Computed values

Compound  Symmetry  Case  Functional  Remark  Substitution energy E_sub [eV]
monoclinic UCo3  C2/m  Fe_Co defect (site 1 of 3), 1 of 27 replaced  rVV10  doubtful: it includes the strain energy of another functional's geometry  0.24
tetragonal Zr2PdAu  P4/mmm  Hg_Au defect, 1 of 8 replaced  HSE06  -  0.60
Zr2FePt9  P4/mmm  W substituting for Zr, 1 in 4  PET-OMat-S (machine-learned potential)  not the ground state  3.51
tetragonal Ni6Zn2N  P4/mmm  Co_Zn defect, 1 of 8 replaced  MACE-MPA-0 (machine-learned potential)  -  1.02
tetragonal ordered Ta0.75Nb0.25Mo  P4/mmm  Ti_Nb defect, 1 of 4 replaced  r2SCAN  -  0.22
tetragonal MnGa2O4  I-4  Al_Ga defect (site 2 of 2), 1 of 10 replaced  HSE06  doubtful: it includes the strain energy of another functional's geometry  -2.95
monoclinic Mg5CuO6  C2/m  Ag_Cu defect, 1 of 4 replaced  HSE06  doubtful: it includes the strain energy of another functional's geometry  2.38
M-fergusonite LuNbO4  -  Au_Nb defect, 1 of 4 replaced  HSE06  -  12.71
monoclinic SbGaS2Te  Cc  I_Te defect, 1 of 6 replaced  PBEsol  -  0.12
triclinic Cd2ZnTe3  P1  vanadium substituting for zinc (site 2 of 2), 1 of 4 replaced  TM  doubtful: it includes the strain energy of another functional's geometry  1.24
trigonal Ti5Ni7  P-3m1  Pd_Ni defect (12-fold site), 1 of 21 replaced  r2SCAN  -  0.07
cubic Mg2AuAg  Fm-3m  Cd_Au defect, 1 of 16 replaced  PET-OMat-S (machine-learned potential)  -  1.12
rhombohedral ordered ZrW0.5Mo1.5  R-3m  Ti_W defect, 1 of 4 replaced  HSE06  -  0.03
trigonal ordered Mg0.25Zn0.75S0.875Se0.125  P3m1  Cl_S defect (site 4 of 7), 1 of 21 replaced  r2SCAN+rVV10  -  1.97
Pb5SnS3Se3  Pmm2  Cl substituting for S (site 1 of 3), 1 in 12  HSE06  doubtful  -0.10
chalcopyrite AgAlS2  I-42d  Ru substituting for Ag, 1 in 10  r2SCAN+D3(BJ)  doubtful: it includes the strain energy of another functional's geometry  2.10
cubic CoPt7  Fm-3m  Mn_Co defect, 1 of 4 replaced  PET-OMat-S (machine-learned potential)  -  -1.23
monoclinic NiBF5  C2/c  Cl_F defect (site 1 of 3), 1 of 20 replaced  BEEF-vdW  not the ground state; doubtful: it includes the strain energy of another functional's geometry  1.98
orthorhombic Mo12PtGe3  Pmmm  Sn_Ge defect (site 2 of 2), 1 of 6 replaced  r2SCAN  -  0.98
cubic TaCo2  Fd-3m  Pd_Ta defect, 1 of 8 replaced  HSE06  doubtful: the cell isn't fully relaxed  -2.43
tetragonal TaMo2CrN2  P4mm  W_Ta defect, 1 of 4 replaced  MS0  doubtful: it includes the strain energy of another functional's geometry  2.06
monoclinic ordered NbWS2.5Se1.5  Pm  P_Se defect (site 1 of 3), 1 of 6 replaced  r2SCAN+D3(BJ)-ATM  -  1.68
rhombohedral La3Mn2Sb3O14  R-3m  Bi_Mn defect (8-fold site), 1 of 4 replaced  PBEsol  -  1.32
monoclinic Cu2ZnAl2  P2/c  Ga_Zn defect, 1 of 6 replaced  r2SCAN+D3(BJ)  doubtful: it includes the strain energy of another functional's geometry  -0.10